Calculated properties

crystal; symmetry; case; functional; remark; result
α-cristobalite SiO2(101) with 4.9 single silanols per nm²; -; "band of the bend of OH bonded to Si (mixed with the bend of CH bonded to two C and Hf; Si-O stretch of OH bonded to Si; the lower in wavenumber of 2 such; one mode per cell) at the reacting site before the step O-Hf(C5H5)2Cl* + H2O → O-Hf(C5H5)2(OH)* + HCl (earlier: HfCp2Cl2 binds at O-H and loses Cl as HCl), 1.6 nm² cell"; DFT-PBEsol; "not checked against measurements; rough, from few k-points"; in-plane IR intensity per cell (x + y) 120 km/mol
the gas-phase protolysis SiI3OCH3 + HI → SiI4 + CH3OH; -; -; PW6B95-D3(BJ)//ωB97X-D3(BJ); the same calculation in ωB97M-V missed its lab check on activation energies; enthalpic barrier at 298 K from infinitely separated reactants along the singlet reaction path 93.6 kJ mol⁻¹
a free-standing (101) film of 8 cation layers cut from polar orthorhombic (Pca21) HfO2; -; polar axis c, with 3 HCl taken up on each face per 36 Å² cell; r2SCAN+rVV10; "not checked against measurements; it may have no barrier to the lower form; only metastable"; "average cation–OH bond length for 2-fold coordinated OH on the negative polar surface 2.10 Å; average Bader charge of OH coordinated to 2 cations on the negatively polarized surface -0.66 e; average length of the bond from H₂O to its 1 coordinating metal ion at the negative polar termination 2.27 Å; mean Bader charge on H₂O bonded to 1 cation at the negative polar face 0.01 e"
Ru(0001), with a full layer of H in fcc hollows; -; recoil ejection of RuH from the surface, kick along the outward normal to the group RuH as a whole with ligands that it shared with its neighbours, which has 9 Ru-Ru, 2 Ru-H and 2 H-Ru bonds to the surface and whose Ru lies 1.04 Å below the highest atom, 1.01 nm² cell at 0 K, one trajectory after a recoil of 8.631 eV, the departing fragment being the kicked atoms with any ligands that hung on them, less any that have broken away; r2SCAN molecular dynamics; -; "μ of the departing fragment within its integration spheres at 140.86 fs 3.16 Bohr magnetons; μ of the departing fragment within its integration spheres at 187.72 fs 3.37 Bohr magnetons"
bare α-Al2O3(1-102); -; ordered monolayer of the phosphonic acid C10H6F17O3P (R-PO(OH)2 → RPO3H* + H*, R = 1H,1H,2H,2H-perfluorodecyl, H* on a surface anion), 2.74 molecules per nm², 2 per cell; rev-vdW-DF2; "not checked against measurements; protons moved, so the layer isn't quite the equation's product"; "grafting energy per molecule from the vapour onto the ungrafted surface (favourable when negative) -4.63 eV; monolayer formation energy per unit area from the uncoated surface and the gas (negative if favourable) -12.7 eV/nm²"
bare m-ZrO₂(-111) surface; -; "O atom (in C3H5O2; bonded to C, and to Zr of the surface; one of 2 alike) of reacted EtCOOH (split into C3H5O2 (on Zr) and H (on O)), coverage 0.75 per nm²"; r2SCAN ΔSCF on r2SCAN+rVV10 geometries; "its lab check passed, but had no case like this; other products may be lower"; "EB(O 1s) (adsorbate-free surface E_vac = 0, calibrated to one experimental line) 536.92 eV; ΔBE(O 1s) vs. the substrate peak 1.77 eV; initial-state contribution to the O 1s core-level shift relative to the substrate peak 0.58 eV; core-hole screening contribution to the O 1s BE shift relative to the substrate signal 1.19 eV"
clean Si(111)-(2×2) adatom–rest-atom surface; -; intact adsorbed aniline, coverage 0.65 per nm²; r2SCAN on r2SCAN+rVV10 geometries; the real surface's full reconstruction is left out; vacuum level (VL) shift due to the adsorbate, referenced to the adsorbate-free surface -0.34 eV
CHOH* on Ir(111) at an EtCp precoverage of 1.9 nm⁻²; -; 1.61 nm² cell; rev-vdW-DF2; this method missed its lab check on clean surfaces; ΔE_form with CH₄, H₂O and H₂ gases as the energy reference 1.13 eV
CaF₂ (111); -; reaction Ca(NMe2)2* → Ca vacancy + Ca(NMe2)2(g) at a top Ca atom (originally bonded to 7 F), 1.52 nm² cell; RPBE//r2SCAN+rVV10; "not checked against measurements; a state may be metastable"; desorption energy of the volatile etch product 2.69 eV
rhodium at the sigma-3 (110) CSL twist boundary of body-centred cubic Mo; -; substituting on the most compressed Mo site, one solute atom per 0.84 nm²; DFT (r2SCAN); this method missed its lab check; segregation energy relative to a substitutional site in bulk Mo (negative = favorable segregation) -0.02 eV
cubic BAs; F-43m; Mn on B's site, in its lowest form at each charge; DFT (r2SCAN); not checked against measurements; "lowest principal value of the force dipole tensor at defect charge q = 0 (positive when it dilates the crystal) 8.2 eV; intermediate eigenvalue of the elastic dipole tensor in charge state 0 (positive for lattice expansion) 17.2 eV; highest principal component of the elastic dipole tensor, P_max (charge state 0, positive for expansion of the host) 17.2 eV"
amorphous In-Ga oxide (In:Ga = 1:5); -; "Ga atom (bonded to 4 O; 3.69 Å from the defect) at an O vacancy holding one H (charge -1; as H on metal; the missing O was bonded to 3 Ga; nearest metals Ga at 1.6 Å, Ga at 1.8 Å, Ga at 2.5 Å, Ga at 3.4 Å and Ga at 3.6 Å)"; DFT (r2SCAN); "not checked against measurements; a learned potential made the glass; metals trap two of the electrons, and in HSE06 such forms are almost never as stable as charge +1; without the cell's charged background, about 0.2 eV higher per unit of positive charge; with the core hole its sign may differ"; "initial-state gallium 1s core-electron binding energy minus its mean value in the film without defects 0.01 eV; Ga 1s BE shift (initial state only, same atom, defective minus pristine) -0.09 eV"